DFT-HSE06 run on CuPS (Pnma) finished: DOS within ~0.4 eV of E_F = 0.016 states/eV per atom
DFT-PBEsol run on tetragonal AlSb (#136), neutral aluminum vacancy, 32-atom cell, Al-rich (remark: doubtful) finished: ΔE_f = 2.35 eV
DFT-PBEsol run on tetragonal Mg3Si2 (#96) finished: lowest optical-branch frequency at the BZ center (negative for an imaginary mode) = 76.20 cm⁻¹
DFT-r2SCAN run on tetragonal Sr2CaAu2 (#127), scandium incorporated on the calcium sublattice, 1 in 6 finished: DOS within ~0.4 eV of E_F = 0.620 states/eV per atom
DFT-HSE06 run on (100)-oriented orthorhombic BeZn4Se3Te2 surface (#44), 6.1 Å film finished: surface energy per unit area = 0.34 J m-2
BEEF-vdW run on (101)-oriented tetragonal TaNb4Ge3 surface (#140), 9.1 Å film (remark: doubtful: it includes the strain energy of another functional's geometry) finished: surface energy per unit area = 1.93 J m-2
DFT-HSE06 run on orthorhombic Zr2CuAl5 (#55) finished: DOS within ~0.4 eV of E_F = 0.213 states/eV per atom
DFT-HSE06 run on (10-11)-oriented rhombohedral Rh2Ni3 surface (#166), 6.7 Å film (remark: doubtful) finished: vacuum work function = 4.35 eV